DFT results

As measured, Tm (P63/mmc) has a = 3.54 Å (hexagonal). hcp Tm (P63/mmc) was studied in rVV10, where its cell parameter a equals 3.557 Å and its c-axis length equals 5.536 Å.